First-principles data

| Crystal | Space group | experiment | Theory | Remark | Enthalpy of formation [eV/atom] |
|---|---|---|---|---|---|
| Ir2Ni2GeSi | P-6m2 | - | MACE-MPA-0 (machine-learned potential) | - | -0.29 |
| Al2InGaO6 | R3 | - | PBE | doubtful: it includes the strain energy of another functional's geometry | -2.25 |
| MgCd2ZnS4 | P3m1 | - | r2SCAN | - | -1.03 |
| Hf2InC MAX phase | P6_3/mmc | - | SevenNet-l3i5 (machine-learned potential) | - | -0.75 |
| Li7TaO6 | R3 | - | MACE-MPA-0 (machine-learned potential) | - | -2.31 |
| ZrHfN2 | P4/mmm | - | PET-OMat-S (machine-learned potential) | - | -1.81 |
| HfNbC2 | P4/mmm | - | LDA | - | -0.87 |
| ScPb2TaO6 | Pmm2 | - | r²SCAN+rVV10 | doubtful: it includes the strain energy of another functional's geometry | -2.66 |
| ordered Cd0.5Zn0.5S | P3m1 | - | PBEsol | - | -0.69 |
| PdN6H12O4 | C2/m | - | rev-vdW-DF2 | doubtful: the cells may be in different spin or electronic states, so their differences needn't come from the stated change | -0.36 |
| ordered ZnSe0.8Te0.2 | I-4m2 | - | r2SCAN | - | -0.78 |
| MgZnSSe | P3m1 | - | vdW-DF2 | - | -1.29 |
| ZnCdCuO3 | P4mm | - | LDA | doubtful: it includes the strain energy of another functional's geometry | -0.81 |
| Cs2PbSnF6 | P4/mmm | - | r2SCAN | - | -2.66 |
| LaFe4C4 | P4_2/nmc | - | PBE | - | 0.22 |
| GaAlN2 | P3m1 | - | LDA | - | -1.30 |
| LiNbO3 | P4/mbm | LiNbO3 (hexagonal, R3c): formation enthalpy = -1365.2 kJ/mol (298 K) | r2SCAN | doubtful: it includes the strain energy of another functional's geometry | -2.58 |
| rock-salt ScN | - | formation enthalpy = -284.5 kJ/mol, or -1.474 eV/atom (single crystal, 298 K) | PBE | - | -2.00 |
| BiRuO3 | R3c | - | r2SCAN | - | -1.08 |
| Ti3Cr3Al2C4 | P3m1 | - | PBE | - | -0.46 |
| Sc2ZnSi | P4/mmm | - | PBEsol | - | -0.50 |
| NaIn | Fd-3m | - | PBE | - | -0.16 |
| wurtzite AlAs | P6_3mc | AlAs (F-43m): formation enthalpy = -29 kcal/mol | LDA | - | -0.46 |
| Cu2MnF4 | P4_122 | - | PBE+U | - | -1.89 |
| CrCo2 | I4/mmm | - | PBEsol | - | 0.09 |
| ordered AlP0.6As0.4 | R3m | - | PBEsol+D3(BJ) | - | -0.45 |
| PtCdC2 | P4/nmm | - | revPBE | doubtful: it includes the strain energy of another functional's geometry | 0.87 |
| CuGaCl4 | P2/m | - | PBE+D3(BJ) | - | -0.89 |
| AgLi3Se2 | R-3m | - | PET-MAD-S 1.6 (machine-learned potential) | - | -0.88 |
| Ba2OsGaO6 | Fm-3m | - | LAK | not the ground state; doubtful: a missing or small moment may come from starting with too little spin, or none | -2.22 |
| Mn5FeSn2 | Amm2 | - | PET-OMat-S (machine-learned potential) | - | 0.09 |
| LaYAl2O6 | R32 | - | RPBE | doubtful: it includes the strain energy of another functional's geometry | -3.03 |